According to GGA-PBE, Pt2CuAl [No. 123] has a density of states within about 0.2 eV of the Fermi level of 0.194 states/eV per atom and a mean Fermi velocity of 5.569 10⁵ m/s.
According to SevenNet-0 (machine-learned potential), CaSrHfZrO6 [No. 216] has a formation energy of -3.25 eV per atom.